Calculated properties

- Sc3O4At (P4/mmm): PET-MAD-S 1.6 (machine-learned potential) lowest optical phonon frequency at Γ (imaginary shown as negative) 35.55 1/cm
- intermetallic MgFeRh4Al2 (P4/mmm): MACE-MPA-0 (machine-learned potential) lowest optical phonon frequency at Γ (imaginary shown as negative) 127.1 1/cm
- platinum gallium tin oxide PtGa2SnO6 (R3): MACE-MPA-0 (machine-learned potential) lowest optical phonon frequency at Γ (imaginary shown as negative) -88.84 1/cm
- intermetallic Gd9ZnGa2 (Cmmm): SevenNet-0 (machine-learned potential) lowest optical phonon frequency at Γ (imaginary shown as negative) 33.52 1/cm
- tantalum niobium telluride TaNbTe (P4mm): HSE06+D3(BJ) lowest optical phonon frequency at Γ (imaginary shown as negative) 45.89 1/cm
- C2H5N7O4 (P21/c), under 0.5 GPa pressure: CHGNet 0.3.0+D3(BJ) (machine-learned potential) (remark: doubtful: it relaxed to a cell whose proportions differ from the given one's by over 8%) lowest optical phonon frequency at Γ (imaginary shown as negative) 39.31 1/cm
- C16H15 (P-1), at 1.5 GPa: r2SCAN+D3(BJ) lowest optical phonon frequency at Γ (imaginary shown as negative) 57.42 1/cm
- Co2BC3 (Fmmm): DFT (r2SCAN) (remark: doubtful) lowest optical phonon frequency at Γ (imaginary shown as negative) 78.90 1/cm